Computed values

amorphous IGO (In:Ga = 58:42) / r²SCAN+rVV10 (remark: a learned potential made the glass) / volumetric mass density: 6.256 g/cc / Young's modulus: 113 GPa / average number of nearest neighbors per cation: 5.17 / average distance between bonded atoms: 2.056 Å / energy of formation from the elements: -1.88 eV/atom
amorphous La-Al-O (cation ratio La:Al = 93:7) / DFT (r2SCAN) (remark: a learned potential made the glass) / static relative permittivity: 25.3
amorphous silicon aluminum oxide (Al/(Si+Al) = 0.4) / DFT (r2SCAN) (remark: a learned potential made the glass) / static relative permittivity: 4.72
amorphous S-Se-Ge-Sb (16.4 at.% Se, 15 at.% Ge and 7 at.% Sb, balance S) / r²SCAN+D3 (remark: a learned potential made the glass) / form. energy: -0.119 eV/atom